Simulation summary

* SiMe4 adsorbed on bare InP(110), adsorbed as the whole molecule, 0.68 per square nanometre: r²SCAN+rVV10 shortest nonbonded H···In distance between adsorbate H and surface In 2.67 Å, largest-magnitude change in Si-C bond length on adsorption (signed) 0.014 Å